With r²SCAN+SOC, we obtain for YRuPO (space group P4/nmm) (-1% biaxial strain in the (001) plane) a density of states within about 0.2 eV of the Fermi level of 0.265 states/eV per atom.
Calculations on tetragonal Mo<sub>3</sub>Re<sub>5</sub> (space group P4/mmm, no. 123) (fixed Mo<sub>3</sub>Cr<sub>5</sub> cell) with DFT (LDA) yield a density of states within about 0.2 eV of the Fermi level of 0.779 states/eV per atom.
With OFR2, we obtain for tetragonal Hf<sub>2</sub>TiRu (space group P4/mmm, no. 123) ((001) biaxial strain, ε = -0.75%) a density of states within about 0.2 eV of the Fermi level of 1.199 states/eV per atom, a mean Fermi velocity of 3.011 10⁵ m/s, an energy relative to the unstrained cell of 1.635 meV/atom and a mean in-plane stress, positive in tension of -1.860 GPa.
Calculations on tetragonal Cr<sub>2</sub>Fe<sub>2</sub>PtNi<sub>3</sub> (space group I4mm, no. 107) with DFT (LDA) yield a density of states within about 0.2 eV of the Fermi level of 1.055 states/eV per atom, a spin polarisation near the Fermi level of -15.53 % and a largest spin moment on one atom of 2.297 μB.
With DFT (LDA), we obtain for cubic LiMgNiPb (space group F-43m, no. 216) a density of states within about 0.2 eV of the Fermi level of 0.350 states/eV per atom and a mean Fermi velocity of 7.408 10⁵ m/s.
Calculations on CuCo2GaTe4 (space group I-42m) with vdW-DF-cx (remark: not the ground state; doubtful) yield a density of states within about 0.2 eV of the Fermi level of 0.886 states/eV per atom.
With MS2, we obtain for WC-type niobium nitride a density of states within about 0.2 eV of the Fermi level of 0.092 states/eV per atom.
With r²SCAN-L, we obtain for orthorhombic Pd<sub>4</sub>In (space group Imma, no. 74) a density of states within about 0.2 eV of the Fermi level of 0.699 states/eV per atom.